hexagonal SiC [P6_3mc], 4H phase, compressed in the [2-1-10] direction, lateral and shear stresses relaxed by r²SCAN (remark: past the first instability in r2SCAN; on a coarse k-mesh that may miss the band edges) → band-gap energy at the highest point of the r2SCAN stress–strain curve 0.00 eV
cubic InP [F-43m], under [211] uniaxial tensile stress by r²SCAN (remark: on a k-mesh that may miss the band edges) → theoretical band gap at 12.5% tensile strain 0.18 eV, theoretical band gap at 15% tensile strain 0.10 eV, theoretical band gap at 17.5% tensile strain 0.00 eV, theoretical band gap at 20% tensile strain 0.00 eV, theoretical band gap at 21.2% tensile strain 0.00 eV, theoretical band gap at 22.5% tensile strain 0.00 eV
Σ3 (112)[1-10] symmetric tilt grain boundary in diamond-cubic Ge by HSE06 (remark: from thin grains and few k-points, so it can be tenths of an eV off) → theoretical band-gap energy 1.02 eV, highest filled level measured from the bulk valence band maximum -0.28 eV, E_LUL − E_CBM,bulk 0.02 eV
cubic BN [F-43m], under [110] uniaxial tensile stress by r²SCAN (remark: on a k-mesh that may miss the band edges) → theoretical band gap at 12.5% tensile strain 3.15 eV
cubic Si [Fd-3m], cleavage along a (111) plane doped with Zn at Si sites, Zn coverage 1.95 atoms nm⁻² or 1 per 4 primitive 1×1 cells, no net cell charge, cleavage through a 2.36 Å interlayer gap by r²SCAN (remark: on a k-mesh that may miss the band edges) → theoretical bandgap at a rigid opening displacement of 0.25 Å 0.00 eV, theoretical bandgap at a rigid opening displacement of 0.45 Å 0.00 eV, theoretical bandgap at a rigid opening displacement of 0.59 Å 0.00 eV, theoretical bandgap at a rigid opening displacement of 0.65 Å 0.00 eV, theoretical bandgap at a rigid opening displacement of 0.9 Å 0.00 eV, theoretical bandgap at a rigid opening displacement of 1.4 Å 0.00 eV
GaN [P63mc], wurtzite structure, in tension along [0001], other stresses relaxed by HSE06 on r2SCAN geometries (remark: on a coarse k-mesh that may miss the band edges) → band-gap energy at the highest point of the r2SCAN stress–strain curve 1.70 eV
LiTaO3 [R3c], LiNbO3-type structure, in shear on (01-12) along [01-1-1], other stresses relaxed by r²SCAN (remark: on a k-mesh that may miss the band edges) → theoretical band gap at 0% shear strain 4.34 eV, theoretical band gap at 1.4% shear strain 4.33 eV, theoretical band gap at 3.5% shear strain 4.32 eV, theoretical band gap at 7% shear strain 4.27 eV, theoretical band gap at 10.5% shear strain 4.17 eV, theoretical band gap at 12.2% shear strain 4.10 eV
cubic CdTe [F-43m], decohesion between adjacent (110) planes, interlayer spacing 2.32 Å at the cut, mixed Cd/Te termination on both faces by r²SCAN (remark: on a k-mesh that may miss the band edges) → theoretical band gap at large rigid separation 1.12 eV